Calculated properties

With MS0, we obtain for Ag$_4$In$_3$Sn$_2$Sb in #156 a density of states N(E) averaged over approximately E$_F$ ± 0.2 eV of 0.371 states/eV per atom.

With rMS-RPBEl, we obtain for Hf$_2$Mg$_2$C in #166 a density of states N(E) averaged over approximately E$_F$ ± 0.2 eV of 0.405 states/eV per atom.

With DFT (PBEsol), we obtain for W$_3$Mo$_4$ in #42 (+1.6% strain along the [001] axis, no transverse cell relaxation) a density of states N(E) averaged over approximately E$_F$ ± 0.2 eV of 0.584 states/eV per atom, a strain energy per atom of 5.414 meV atom⁻¹ and a uniaxial stress σ (positive in tension) of 7.217 GPa.

With hybrid DFT (HSE06), we obtain for Zr$_5$WZn$_2$ in #139 (-3% (110) biaxial strain) a density of states N(E) averaged over approximately E$_F$ ± 0.2 eV of 0.830 states/eV per atom.

Calculations on MoPtSe$_3$Te in #8 (pressure: 1.5 GPa) with hybrid DFT (HSE06) yield a density of states N(E) averaged over approximately E$_F$ ± 0.2 eV of 0.405 states/eV per atom.

Calculations on Sc2Rh4CdAl in P4/mmm with hybrid DFT (HSE06) yield a density of states N(E) averaged over approximately E$_F$ ± 0.2 eV of 0.252 states/eV per atom.

Calculations on beta-MoB in Cmcm (+1% biaxial strain in the (100) plane) with hybrid DFT (HSE06) yield a density of states N(E) averaged over approximately E$_F$ ± 0.2 eV of 0.347 states/eV per atom, an average band velocity magnitude at E$_F$ of 7.258 10⁵ m/s, a strain energy per atom of 4.228 meV atom⁻¹ and a half-trace of the in-plane stress tensor (compression negative) of 6.652 GPa.

With hybrid DFT (HSE06), we obtain for TaCoGe$_2$ in #129 a density of states N(E) averaged over approximately E$_F$ ± 0.2 eV of 0.305 states/eV per atom, a G$_{Hill}$ of 117.3 GPa, a Young's modulus E in the Hill approximation of 290.9 GPa, an elastic tensor component C$_{11}$ of 314.4 GPa, an elastic tensor component C$_{12}$ of 138.9 GPa and an elastic tensor component C$_{13}$ of 120.9 GPa.

Calculations on TaTiSi$_3$C$_5$ in #8 (+1% uniaxial strain parallel to [001]) with DFT (PBEsol) yield a density of states N(E) averaged over approximately E$_F$ ± 0.2 eV of 0.179 states/eV per atom, a strain energy per atom of 1.109 meV atom⁻¹ and a uniaxial stress σ (positive in tension) of 3.346 GPa.

Calculations on alpha-tantalum hemicarbide with DFT (PBEsol) yield a density of states N(E) averaged over approximately E$_F$ ± 0.2 eV of 0.243 states/eV per atom, a G$_{Hill}$ of 150.1 GPa, a Young's modulus E in the Hill approximation of 380.3 GPa, an elastic tensor component C$_{11}$ of 493.8 GPa, an elastic tensor component C$_{12}$ of 168.0 GPa and an elastic tensor component C$_{13}$ of 149.6 GPa.

Calculations on Pd5ZnBi in P4/mmm (+3% biaxial strain in the (001) plane, other dimensions held) with DFT (r2SCAN) (remark: doubtful) yield a density of states N(E) averaged over approximately E$_F$ ± 0.2 eV of 0.610 states/eV per atom.

With DFT-LDA, we obtain for Ti$_2$W$_3$Ni in #5 a density of states N(E) averaged over approximately E$_F$ ± 0.2 eV of 0.985 states/eV per atom.

With PBEsol+SOC, we obtain for bcc niobium (-2% uniaxial strain parallel to [001]) a density of states N(E) averaged over approximately E$_F$ ± 0.2 eV of 1.540 states/eV per atom, an average band velocity magnitude at E$_F$ of 5.484 10⁵ m/s, a strain energy per atom of 3.473 meV atom⁻¹ and a uniaxial stress σ (positive in tension) of -3.134 GPa.

Calculations on SrFe$_2$Se$_4$ in #87 (+0.8% (001) biaxial strain) with DFT (r2SCAN) yield a density of states N(E) averaged over approximately E$_F$ ± 0.2 eV of 0.476 states/eV per atom, a spin polarization near E$_F$ of 87.09 % and a largest atomic spin magnetic moment of 2.841 μ_B.

Calculations on L12 Ni3Sn in Pm-3m (-1.2% uniaxial strain along [001]) with DFT (r2SCAN) (remark: doubtful: the average over energy may be far from the value at the Fermi level itself, and can even change the other way) yield a density of states N(E) averaged over approximately E$_F$ ± 0.2 eV of 0.669 states/eV per atom.

With optPBE-vdW, we obtain for Au2InBi in Pmmm a density of states N(E) averaged over approximately E$_F$ ± 0.2 eV of 0.457 states/eV per atom and an average band velocity magnitude at E$_F$ of 9.830 10⁵ m/s.

Calculations on Ba$_2$IrO$_4$ in #139 with r2SCAN+SOC yield a density of states N(E) averaged over approximately E$_F$ ± 0.2 eV of 0.434 states/eV per atom.

With DFT (r2SCAN), we obtain for SrMg$_2$Hg$_2$ in #139 (+2.4% (100) biaxial strain) (remark: doubtful: the k-mesh, or the interpolation on it, may be too coarse) a density of states N(E) averaged over approximately E$_F$ ± 0.2 eV of 0.531 states/eV per atom, a strain energy per atom of 1.351 meV atom⁻¹ and a half-trace of the in-plane stress tensor (compression negative) of 0.017 GPa.

Calculations on SbAlB$_2$P$_4$ in #156 (at the lattice parameters of GaAlB$_2$P$_4$) with r2SCAN+D3(BJ) yield a density of states N(E) averaged over approximately E$_F$ ± 0.2 eV of 0.436 states/eV per atom.

With SCAN+rVV10, we obtain for V$_2$TiZr$_2$N$_5$ in #160 a density of states N(E) averaged over approximately E$_F$ ± 0.2 eV of 0.500 states/eV per atom.

Calculations on Sc$_2$FeCo$_3$ in #166 (+1.6% (0001) biaxial strain) with TASK yield a density of states N(E) averaged over approximately E$_F$ ± 0.2 eV of 0.627 states/eV per atom, a spin polarization near E$_F$ of -58.75 % and a largest atomic spin magnetic moment of 2.676 μ_B.

With DFT (r2SCAN), we obtain for HfAl$_2$Ga$_6$ in #191 (remark: doubtful: the k-mesh, or the interpolation on it, may be too coarse) a density of states N(E) averaged over approximately E$_F$ ± 0.2 eV of 0.386 states/eV per atom.

Calculations on Ti$_3$Sn in #221 with DFT (PBEsol) yield a density of states N(E) averaged over approximately E$_F$ ± 0.2 eV of 1.456 states/eV per atom.

Calculations on ZrTi2VC4 in C2/m (-2.4% biaxial strain in the (001) plane) with DFT-LDA (remark: doubtful: the average over energy may be far from the value at the Fermi level itself, and can even change the other way) yield a density of states N(E) averaged over approximately E$_F$ ± 0.2 eV of 0.278 states/eV per atom.

Calculations on Hf$_5$Ni$_4$Ge in #123 with HISS yield a density of states N(E) averaged over approximately E$_F$ ± 0.2 eV of 0.468 states/eV per atom.

Calculations on Sn$_4$C$_2$TeSe in #187 (pressure: 6 GPa) with DFT (r2SCAN) (remark: doubtful) yield a density of states N(E) averaged over approximately E$_F$ ± 0.2 eV of 0.357 states/eV per atom.

With optPBE-vdW, we obtain for NbWRuNi$_5$ in #25 a density of states N(E) averaged over approximately E$_F$ ± 0.2 eV of 1.251 states/eV per atom.

With DFT (r2SCAN), we obtain for Sr$_2$Zn$_3$Ga$_4$Si in #115 ((001)-plane biaxial strain: +1.6%, cell clamped out of plane) (remark: doubtful) a density of states N(E) averaged over approximately E$_F$ ± 0.2 eV of 0.264 states/eV per atom and a strain energy per atom of 3.680 meV atom⁻¹.

With DFT (PBEsol), we obtain for Nb3Co2NiSi3 in P3m1 (-1% uniaxial strain along [0001]) a density of states N(E) averaged over approximately E$_F$ ± 0.2 eV of 0.533 states/eV per atom, a strain energy per atom of 0.943 meV atom⁻¹ and a uniaxial stress σ (positive in tension) of -1.623 GPa.

Calculations on BaCaIrZn$_6$ in #156 with DFT (r2SCAN) yield a density of states N(E) averaged over approximately E$_F$ ± 0.2 eV of 0.407 states/eV per atom.

Calculations on La3Ru2Ge3 in C2/m with DFT (PBEsol) yield a density of states N(E) averaged over approximately E$_F$ ± 0.2 eV of 0.552 states/eV per atom.

With DFT (PBEsol), we obtain for HfTi$_3$N$_2$ in #99 (+2.25% strain along the [001] axis, no transverse cell relaxation) a density of states N(E) averaged over approximately E$_F$ ± 0.2 eV of 0.488 states/eV per atom, a strain energy per atom of 5.747 meV atom⁻¹ and a uniaxial stress σ (positive in tension) of 6.172 GPa.